Calculated properties

Q: What does r2SCAN give for a Zn atom (bonded to 5 O; 2.26 Å from the defect) at interstitial H (charge +1; as a hydroxyl; nearest metals Zn at 2.3 Å, Zn at 2.4 Å, Ga at 2.5 Å, In at 2.9 Å and In at 2.9 Å) in a-InGaZnO (In:Ga:Zn = 2:1:3) (remark: not checked against measurements; a learned potential made the glass; without the cell's charged background, about 0.2 eV higher per unit of positive charge; with the core hole its sign may differ)?
A: The Zn 1s binding energy shift in the initial-state approximation, relative to the Zn mean in the pristine film is 0.03 eV and the initial-state contribution to the Zn 1s binding energy shift, referenced to the same atom with no defect present is -0.06 eV.

Q: What does DD-PBE0 on HSE06 geometries give for O substituting for N paired with a N-site vacancy in aluminum nitride (charge -1, spin 1/2, about Cs symmetry, nucleus: Al with 4 N at 1.88 to 1.91 Å, 3.44 Å from the atom with the most spin, mean of 2 alike) (remark: the sign means little, as η is near 1)?
A: The quadrupole coupling constant C_Q(²⁷Al) is -2.81 MHz.

Task: estimate the transition-state theory on optB88-vdW//r2SCAN+rVV10 result for tetrakis(tert-butoxo)hafnium adsorbed on a full inhibitor layer of acetic acid (bound by AcOH + NH2* → C2H3O2* + NH3; 4.3 per nm²) on NH2/NH-terminated amorphous Si3N4 (4.3 NH2/nm², 4.3 NH/nm²) (cell footprint 1.16 nm²) (remark: not checked against measurements; crowded by its periodic images; one patch of a glass that a learned potential made; the slab has a lower form; with estimated vibrations).
Answer: Arrhenius activation energy of molecular desorption at 250 °C 1.22 eV, decadic logarithm of the molecular desorption rate constant in s⁻¹ at 150 °C 6.2, decadic logarithm of the molecular desorption rate constant in s⁻¹ at 250 °C 9.0 and decadic logarithm of the molecular desorption rate constant in s⁻¹ at 350 °C 10.9

Q: What does PBEsol ΔSCF on r2SCAN+rVV10 geometries give for an I atom (in H2ISi; bonded to Si, and to Zr of the surface) of reacted SiH2I2 (split into H2ISi (on O and Zr) and I (on Zr)) on bare monoclinic-phase ZrO2 (-111) substrate (adsorbate coverage of 0.75 per nm²) (remark: not checked against measurements; other products may be lower)?
A: The I 3d5/2 binding energy minus that of I bonded to Si in gaseous SiH2I2 is -1.15 eV.